{"formula": "D03 Fe3Ga", "sg": "Fm-3m", "case": "(110) surface, 8.0 Å film", "xc": "DFT (PBEsol)", "magnetic moment [μB/atom]": 1.66}
{"formula": "L10 NiFe", "sg": "P4/mmm", "case": "(110) surface, 8.7 Å film", "xc": "DFT (PBEsol)", "magnetic moment [μB/atom]": 1.69}
{"formula": "orthorhombic V2TaNbO8", "sg": "Imm2", "xc": "LAK", "magnetic moment [μB/atom]": 0.33}
{"formula": "(11-20)-oriented rhombohedral Mn2NiAuSb2 surface", "sg": "R3m", "case": "6.4 Å thick", "xc": "DFT (PBE)", "magnetic moment [μB/atom]": 1.41}
{"formula": "hexagonal CoCu", "sg": "P-6m2", "xc": "RPBE", "magnetic moment [μB/atom]": 0.82}
{"formula": "trigonal Ni3FePd5Co3", "sg": "P31m", "xc": "WC", "magnetic moment [μB/atom]": 1.01}
{"formula": "rhombohedral TiAlGa2O6", "sg": "R3", "xc": "RPBE", "magnetic moment [μB/atom]": 0.10}
{"formula": "(001)-oriented orthorhombic LiCu2F5 surface", "sg": "Cmcm", "case": "14.6 Å thick", "xc": "HSE06 hybrid DFT", "magnetic moment [μB/atom]": 0.25}
{"formula": "(100)-oriented tetragonal TiVO4 surface", "sg": "I-4m2", "case": "7.5 Å thick", "xc": "DFT (PBE)", "magnetic moment [μB/atom]": 0.16}
{"formula": "orthorhombic Fe2Co2PtNi", "sg": "Amm2", "xc": "DFT (PBE)", "magnetic moment [μB/atom]": 1.63}
{"formula": "FeB", "sg": "Cmcm", "case": "(001) surface, 4.4 Å film", "xc": "r2SCAN meta-GGA", "magnetic moment [μB/atom]": 0.95}
{"formula": "(001)-oriented cubic EuTe surface", "sg": "Fm-3m", "case": "9.6 Å thick", "xc": "DFT (PBEsol)", "magnetic moment [μB/atom]": 3.49}
{"formula": "tetragonal CrTaO4", "sg": "I4_1md", "xc": "DFT (PBE)", "magnetic moment [μB/atom]": 0.50}
{"formula": "orthorhombic BaSrZrMnO6", "sg": "Pmmm", "xc": "r2SCAN meta-GGA", "remark": "not the ground state", "magnetic moment [μB/atom]": 0.30}
{"formula": "(10-10)-oriented hcp Ni surface", "sg": "P6_3/mmc", "case": "16.9 Å thick", "xc": "DFT (PBEsol)", "magnetic moment [μB/atom]": 0.65}
{"formula": "(010)-oriented orthorhombic FeCoNi surface", "sg": "Imm2", "case": "3.5 Å thick", "xc": "DFT (PBEsol)", "magnetic moment [μB/atom]": 1.82}
{"formula": "orthorhombic TiTaO4", "sg": "Cmmm", "xc": "DFT (PBE)", "magnetic moment [μB/atom]": 0.12}
{"formula": "trigonal Mn2P2As3Cl3", "sg": "P31m", "case": "free-standing 2D crystal, 1 monolayer", "xc": "DFT (PBE)", "magnetic moment [μB/atom]": 0.80}
{"formula": "(110)-oriented L21 Ni2MnIn surface", "case": "6.4 Å thick", "xc": "DFT (PBE)", "magnetic moment [μB/atom]": 1.10}
{"formula": "(001)-oriented monoclinic MnNbSi2 surface", "sg": "P2_1", "case": "14.3 Å thick", "xc": "r2SCAN meta-GGA", "magnetic moment [μB/atom]": 0.40}
{"formula": "rhombohedral SrCaScRuO6", "sg": "R3", "xc": "PW91", "magnetic moment [μB/atom]": 0.30}
{"formula": "monoclinic Fe3Co2Ni3", "sg": "Pm", "xc": "DFT (PBE)", "magnetic moment [μB/atom]": 1.55}
{"formula": "BiI3-type VBr3", "xc": "DFT-LDA", "magnetic moment [μB/atom]": 0.50}
{"formula": "CoSi2", "case": "(110) slab, thickness ≈ 10 Å, Ni substituted for the outermost Co", "xc": "DFT (PBE)", "magnetic moment [μB/atom]": 0.04}